LDA predicts that Cr_V in tetragonal Mo7 V1 [No. 123] (1 in every 4 substituted) has an electronic density of states near the Fermi level (within about 0.4 eV) of 0.630 states/eV per atom.